DFT results

Crystal & Space group & Functional & Result \\
\hline
Y4CNSe2 & P2/m, monoclinic & r²SCAN & mean atoms-in-molecules (AIM) charge on Y 1.82 e; mean atoms-in-molecules (AIM) charge on C -2.35 e; mean atoms-in-molecules (AIM) charge on N -2.03 e; mean atoms-in-molecules (AIM) charge on Se -1.45 e \\
K2CeCu2S4 & C2/m & r²SCAN & mean atoms-in-molecules (AIM) charge on K 0.82 e; mean atoms-in-molecules (AIM) charge on Ce 1.90 e; mean atoms-in-molecules (AIM) charge on Cu 0.48 e; mean atoms-in-molecules (AIM) charge on S -1.12 e \\
MnRh4Al3 & I4/mmm, tetragonal & r²SCAN & mean atoms-in-molecules (AIM) charge on Mn 0.85 e; mean atoms-in-molecules (AIM) charge on Rh -1.73 e; mean atoms-in-molecules (AIM) charge on Al 2.03 e \\
TiTaAlC & P-6m2, hexagonal & r²SCAN & mean atoms-in-molecules (AIM) charge on Ti 1.44 e; mean atoms-in-molecules (AIM) charge on Ta 1.07 e; mean atoms-in-molecules (AIM) charge on Al -0.51 e; mean atoms-in-molecules (AIM) charge on C -2.00 e \\
YRhCu4 & Cmmm, orthorhombic & r²SCAN & mean atoms-in-molecules (AIM) charge on Y 1.78 e; mean atoms-in-molecules (AIM) charge on Rh -0.87 e; mean atoms-in-molecules (AIM) charge on Cu -0.23 e \\
LaRu2B6 & Immm, orthorhombic & r²SCAN & mean atoms-in-molecules (AIM) charge on La 1.59 e; mean atoms-in-molecules (AIM) charge on Ru 0.06 e; mean atoms-in-molecules (AIM) charge on B -0.28 e \\
Li2CuRuF8 & Cmmm & r2SCAN+U & mean atoms-in-molecules (AIM) charge on Li 0.93 e; mean atoms-in-molecules (AIM) charge on Cu 1.43 e; mean atoms-in-molecules (AIM) charge on Ru 2.22 e; mean atoms-in-molecules (AIM) charge on F -0.69 e \\
Fe5Rh3 & Cmmm & r²SCAN & mean atoms-in-molecules (AIM) charge on Fe 0.45 e; mean atoms-in-molecules (AIM) charge on Rh -0.75 e \\
Ba4Y3F17 & P1, triclinic & r²SCAN & mean atoms-in-molecules (AIM) charge on Ba 1.73 e; mean atoms-in-molecules (AIM) charge on Y 2.42 e; mean atoms-in-molecules (AIM) charge on F -0.83 e \\
VMo3Cr4 & Pmmm, orthorhombic & r²SCAN & mean atoms-in-molecules (AIM) charge on V 0.64 e; mean atoms-in-molecules (AIM) charge on Mo -0.28 e; mean atoms-in-molecules (AIM) charge on Cr 0.05 e \\
V5Pd4Pt & P4/mmm, tetragonal & r²SCAN & mean atoms-in-molecules (AIM) charge on V 0.99 e; mean atoms-in-molecules (AIM) charge on Pd -0.95 e; mean atoms-in-molecules (AIM) charge on Pt -1.13 e \\
MnPd6In3 & P2_1/m, monoclinic & r²SCAN & mean atoms-in-molecules (AIM) charge on Mn 0.85 e; mean atoms-in-molecules (AIM) charge on Pd -0.48 e; mean atoms-in-molecules (AIM) charge on In 0.68 e \\
ScCo2Ge4 & Pnma, orthorhombic & r²SCAN & mean atoms-in-molecules (AIM) charge on Sc 1.54 e; mean atoms-in-molecules (AIM) charge on Co -0.46 e; mean atoms-in-molecules (AIM) charge on Ge -0.15 e \\
Ba5Ga3Al2Sn & P-6m2, hexagonal & r²SCAN & mean atoms-in-molecules (AIM) charge on Ba 1.10 e; mean atoms-in-molecules (AIM) charge on Ga -1.14 e; mean atoms-in-molecules (AIM) charge on Al 0.08 e; mean atoms-in-molecules (AIM) charge on Sn -2.20 e \\
strontium zinc tantalate (Sr3ZnTa2O9) & P-3m1, trigonal & r²SCAN & mean atoms-in-molecules (AIM) charge on Sr 1.65 e; mean atoms-in-molecules (AIM) charge on Zn 1.41 e; mean atoms-in-molecules (AIM) charge on Ta 2.97 e; mean atoms-in-molecules (AIM) charge on O -1.37 e \\
Ni2Cu3Al3 & P-1, triclinic & r²SCAN & mean atoms-in-molecules (AIM) charge on Ni -1.45 e; mean atoms-in-molecules (AIM) charge on Cu -0.78 e; mean atoms-in-molecules (AIM) charge on Al 1.74 e \\
Cd2Sn2Sb3As & C2, monoclinic & r2SCAN+rVV10 & mean atoms-in-molecules (AIM) charge on Cd 0.39 e; mean atoms-in-molecules (AIM) charge on Sn 0.50 e; mean atoms-in-molecules (AIM) charge on Sb -0.37 e; mean atoms-in-molecules (AIM) charge on As -0.67 e \\
CsLiYI5 & C2/c, monoclinic & r2SCAN+rVV10 & mean atoms-in-molecules (AIM) charge on Cs 0.83 e; mean atoms-in-molecules (AIM) charge on Li 0.90 e; mean atoms-in-molecules (AIM) charge on Y 1.99 e; mean atoms-in-molecules (AIM) charge on I -0.74 e \\
Hf5Ga6 & Cmmm & r²SCAN & mean atoms-in-molecules (AIM) charge on Hf 1.38 e; mean atoms-in-molecules (AIM) charge on Ga -1.15 e \\
gallium phosphate (GaPO4) & I-4, tetragonal & r²SCAN & mean atoms-in-molecules (AIM) charge on Ga 2.07 e; mean atoms-in-molecules (AIM) charge on P 3.91 e; mean atoms-in-molecules (AIM) charge on O -1.49 e \\
LiCoBO3 & P-1, triclinic & r2SCAN+U & mean atoms-in-molecules (AIM) charge on Li 0.89 e; mean atoms-in-molecules (AIM) charge on Co 1.39 e; mean atoms-in-molecules (AIM) charge on B 2.41 e; mean atoms-in-molecules (AIM) charge on O -1.57 e \\
Ba4Bi2S & I4/mmm, tetragonal & r2SCAN+rVV10 & mean atoms-in-molecules (AIM) charge on Ba 1.32 e; mean atoms-in-molecules (AIM) charge on Bi -1.91 e; mean atoms-in-molecules (AIM) charge on S -1.47 e \\
vacancy-ordered double perovskite cesium hexabromostannate & Fm-3m, cubic & r2SCAN+rVV10 & mean atoms-in-molecules (AIM) charge on Cs 0.86 e; mean atoms-in-molecules (AIM) charge on Sn 1.79 e; mean atoms-in-molecules (AIM) charge on Br -0.58 e \\
TiCr2AlC2 & P63/mmc & r²SCAN & mean atoms-in-molecules (AIM) charge on Ti 1.73 e; mean atoms-in-molecules (AIM) charge on Cr 0.74 e; mean atoms-in-molecules (AIM) charge on Al 0.11 e; mean atoms-in-molecules (AIM) charge on C -1.66 e \\
Li2PbCl4 & I-42d & r²SCAN & mean atoms-in-molecules (AIM) charge on Li 0.91 e; mean atoms-in-molecules (AIM) charge on Pb 1.37 e; mean atoms-in-molecules (AIM) charge on Cl -0.80 e \\
CuSbTe3 & P21/m & r2SCAN+rVV10 & mean atoms-in-molecules (AIM) charge on Cu 0.24 e; mean atoms-in-molecules (AIM) charge on Sb 0.53 e; mean atoms-in-molecules (AIM) charge on Te -0.25 e \\
MgPd4GaAl2 & R-3m & r²SCAN & mean atoms-in-molecules (AIM) charge on Mg 1.61 e; mean atoms-in-molecules (AIM) charge on Pd -1.36 e; mean atoms-in-molecules (AIM) charge on Ga 0.53 e; mean atoms-in-molecules (AIM) charge on Al 1.66 e \\
AgAuO2 & C2/m, monoclinic & r2SCAN+rVV10 & mean atoms-in-molecules (AIM) charge on Ag 0.68 e; mean atoms-in-molecules (AIM) charge on Au 1.10 e; mean atoms-in-molecules (AIM) charge on O -0.89 e \\
AgAl4 & Immm, orthorhombic & r²SCAN & mean atoms-in-molecules (AIM) charge on Ag -0.87 e; mean atoms-in-molecules (AIM) charge on Al 0.22 e \\
ordered Ga0.2Al0.8P & Imm2, orthorhombic & r²SCAN & mean atoms-in-molecules (AIM) charge on Ga 0.92 e; mean atoms-in-molecules (AIM) charge on Al 2.19 e; mean atoms-in-molecules (AIM) charge on P -1.93 e \\
LaPd3P2 & C2/m, monoclinic & r²SCAN & mean atoms-in-molecules (AIM) charge on La 1.66 e; mean atoms-in-molecules (AIM) charge on Pd -0.21 e; mean atoms-in-molecules (AIM) charge on P -0.52 e \\
W4Al17 & C2/c, monoclinic & r²SCAN & mean atoms-in-molecules (AIM) charge on W -3.92 e; mean atoms-in-molecules (AIM) charge on Al 0.92 e \\